Simulation summary

Formula & Space group & Case & Functional & Remark & Result \\
\hline
monoclinic HfO$_{2}$ & P2$_{1}$/c & Zr–Lu complex ($\mathrm{Zr_{Hf}}$–$\mathrm{Lu_{Hf}}$), charge +1, spin 1, about C1 symmetry, nucleus: Zr with 7 O at 2.07 to 2.18 Å, part of the defect, 3.69 Å from the atom with the most spin & HSE & - & quadrupolar coupling constant of ⁹¹Zr -36.4 MHz; nuclear quadrupole coupling asymmetry η 0.48; Voronoi spin population of the atom -0.022 electrons; s-orbital spin population in the atom's PAW sphere -0.003 electrons; p-projected spin magnetization within the atom's PAW sphere -0.001 electrons; integrated d spin density inside the atomic PAW sphere -0.016 electrons \\
α-cristobalite SiO2(101) with 4.9 OCH3 per nm² & - & N atom (in C2H6N; bonded to 2 C, and to C of the surface) of reacted SiMe3(NMe2) (split into C3H9Si (on O) and C3H9N (with CH3 from the slab, with no bond to the surface)), coverage 0.61 per nm² & r²SCAN ΔSCF on r²SCAN+rVV10 geometries & its lab check passed, but had no case like this; other products may be lower & N 1s BE (vs. E$_{vac}$ of the adsorbate-free surface, one-point calibration to experiment) 403.89 eV \\